DFT results

When an ordered alloy with Mn substituting for 1 of 8 Ga atoms in GaAs (gallium(III) arsenide) (#216) (neutral Ga7MnAs8 supercell, space group F-43m, (111)[11-2] shear, all other stress components relaxed) is calculated with r2SCAN, the distance between the Ga-As neighbours that the load stretches most (at 17.5% shear strain) is 2.487 Å, the distance between the Ga-As neighbours that the load stretches most (at 21% shear strain) is 2.498 Å, the distance between the Ga-As neighbours that the load stretches most (at 24.5% shear strain) is 2.511 Å, the distance between the Ga-As neighbours that the load stretches most (at 28% shear strain) is 2.527 Å, the distance between the Ga-As neighbours that the load stretches most (at 31.5% shear strain) is 2.546 Å and the distance between the Ga-As neighbours that the load stretches most (at 33.3% shear strain) is 2.562 Å.